Calculated properties

bixbyite In2O3 [Ia-3], C on O's site next to Zn on In's site, charge +3, C1 symmetry, local vibrational mode: the 3rd highest of 3, mainly a stretch of Zn-C by HSE06 at r2SCAN's lattice (remark: its lab check passed, but had no case like this) -> harmonic vibrational frequency 788 1/cm
β-Si3N4(0001) covered with NH2 (6.0 nm⁻²) and NH (6.0 nm⁻²), band of the symmetric Si-C stretch of CH3 bonded to Si (mixed with the Si-N stretch of N bonded to two C and Si; one mode per cell) at the reacting site after the step N-H* + SiMe2(NMe2)2 → N-SiMe2(NMe2)* + HNMe2, supercell cross-section 1.5 nm² by r2SCAN+rVV10 (remark: such values missed their lab check in r2SCAN+rVV10; the product may have lower forms) -> harmonic frequency 690 1/cm, ω_harm (D in place of H) 594 1/cm
bare Si(001)-2×1, band of the Si-Si stretch of SiH3 bonded to Si (one mode per cell) at the reacting site after the step Si2H6(g) → Si2H5* + H* (at neighbouring atoms of two dimers in one row (bare Si and bare Ge)), supercell cross-section 2.4 nm² by r2SCAN+rVV10 (remark: the product may have lower forms) -> harmonic frequency 435 1/cm
α-gallium nitride, H-Fe pair (H_{i}–Fe_{Ga}), charge 0, Cs symmetry, local vibrational mode: the 3rd highest of 4, a bend or wag of H across its bond to N by DFT (r2SCAN) -> harmonic vibrational frequency 866 1/cm, mode wavenumber in the harmonic approximation (one N 1.03 Å from the defect's H labelled as ¹⁵N rather than ¹⁴N) 862 1/cm
α-cristobalite SiO2(101) slab bearing 4.9 single silanols (≡Si-OH) per square nanometer of surface, band of the Si-O stretch of OH bonded to Ga and Si (mixed with the motion of the slab's own bonds; one mode per cell) at the reacting site after the step O-H* + GaMe3 → O-GaMe2* + CH4, supercell cross-section 1.6 nm² by r2SCAN+rVV10 (remark: such values missed their lab check in r2SCAN+rVV10; the product may have lower forms) -> harmonic frequency 861 1/cm, ω_harm (D in place of H) 861 1/cm
InGaZnO4 (IGZO) [No. 10], O-Si pair (O_{i}–Si_{Ga}), Ga and Zn ordered in rows, charge +1, C1 but nearly Cs symmetry, local vibrational mode: the 2nd highest of 4, mainly a stretch of O-Si by RPBE at r2SCAN's lattice (remark: its lab check passed, but had no case like this) -> harmonic vibrational frequency 793 1/cm
HfSiO4 (hafnium silicate) [No. 141], B substitutional on Si (B_{Si}), charge -1, D2d symmetry, local vibrational mode: the 2nd highest of 3, 2-fold degenerate, in a phonon gap by RPBE at r2SCAN's lattice (remark: its lab check passed, but had no case like this) -> harmonic vibrational frequency 793 1/cm
H-terminated Si0.5Ge0.5(100)-(2×1) (one H per dimer atom), band of the symmetric C-H stretch of CH3 bonded to Si (3 modes per cell) at the reacting site after the step Si-H* + SiMe3(NMe2) → Si-SiMe3* + HNMe2, supercell cross-section 1.2 nm² by rev-vdW-DF2 (remark: one random arrangement of the alloy; the product may have lower forms) -> intensity-weighted centroid of the harmonic frequencies 2927 1/cm